Computed values

Task: estimate the PET-OMat-S (machine-learned potential) result for ordered Ru2As0.5P0.5 (P4mm, tetragonal).
Answer: formation enthalpy -0.1 eV per atom

Q: What does LDA give for MgBi2TiO6 (R-3, rhombohedral)?
A: The formation enthalpy is -2.4 eV per atom.

Q: What does PBE give for a freestanding sheet of CrMoO6?
A: The formation enthalpy is -1.7 eV per atom.

Q: What does PBEsol give for Cd2SnCuO4 (Pmm2) (remark: doubtful: it includes the strain energy of another functional's geometry)?
A: The formation enthalpy is -0.9 eV per atom.

Task: estimate the r2SCAN result for RuCoNi2Si8 (P2/m, monoclinic) (remark: doubtful: it includes the strain energy of another functional's geometry).
Answer: formation enthalpy -0.4 eV per atom

Task: estimate the SevenNet-0 (machine-learned potential) result for CoIrPt2CuAl5 (Pm, monoclinic).
Answer: formation enthalpy -0.8 eV per atom

Task: estimate the MACE-MPA-0 (machine-learned potential) result for GaAlN2 (P2/m).
Answer: formation enthalpy -0.6 eV per atom

Q: What does PBE give for Tm4Ni13C4 (Cmmm, orthorhombic)?
A: The formation enthalpy is -0.4 eV per atom.

Task: estimate the MACE-MPA-0 (machine-learned potential) result for NaInSe2 (R-3m, rhombohedral).
Answer: formation enthalpy -0.8 eV per atom

Task: estimate the SevenNet-0 (machine-learned potential) result for SbAlPAs (P3m1, trigonal).
Answer: formation enthalpy -0.2 eV per atom

Q: What does vdW-DF2 give for HgPbSe2 (P4/mmm, tetragonal)?
A: The formation enthalpy is -0.4 eV per atom.

Q: What does r²SCAN+D3(BJ) give for ordered Hf0.25Zr0.75O2 (Pmm2, orthorhombic)?
A: The formation enthalpy is -3.7 eV per atom.

Q: What does LAK give for MnFe2CoGe2 (P3m1, trigonal) (remark: doubtful: it includes the strain energy of another functional's geometry)?
A: The formation enthalpy is 0.2 eV per atom.

Task: estimate the r2SCAN result for Na2CaZrO4 (P1, triclinic) (remark: doubtful: it includes the strain energy of another functional's geometry).
Answer: formation enthalpy -2.9 eV per atom

Task: estimate the PBE result for VWS2Se2 (P3m1, trigonal) (remark: doubtful: it includes the strain energy of another functional's geometry).
Answer: formation enthalpy -0.7 eV per atom

Q: What does RPBE give for BaLa3As3S (P-6m2, hexagonal) (remark: doubtful: it includes the strain energy of another functional's geometry)?
A: The formation enthalpy is -1.5 eV per atom.

Task: estimate the PBE result for TiSSe (Cm, monoclinic) (remark: doubtful: it includes the strain energy of another functional's geometry).
Answer: formation enthalpy -1.2 eV per atom

Q: What does PBEsol give for AuAg3Sn4 (Pmma, orthorhombic)?
A: The formation enthalpy is -0.1 eV per atom.

Q: What does PBEsol give for W4Cr3 (C2/m)?
A: The formation enthalpy is 0.1 eV per atom.

Q: What does LDA give for GeSn2N4 (Pm, monoclinic) (remark: doubtful: it includes the strain energy of another functional's geometry)?
A: The formation enthalpy is 0.0 eV per atom.

Q: What does PET-OMat-S (machine-learned potential) give for ordered In0.8Al0.2P0.6Sb0.4 (R3m, rhombohedral)?
A: The formation enthalpy is -0.1 eV per atom.

Q: What does MACE-MPA-0 (machine-learned potential) give for PdAu2Sn (F-43m, cubic)?
A: The formation enthalpy is -0.2 eV per atom.

Task: estimate the MACE-MPA-0 (machine-learned potential) result for Ti2MoFe (P2/m, monoclinic).
Answer: formation enthalpy -0.1 eV per atom

Q: What does PET-OMAD-S (machine-learned potential) give for ordered Cu3Sn0.5Ge0.5 (Pmm2, orthorhombic)?
A: The formation enthalpy is 0.0 eV per atom.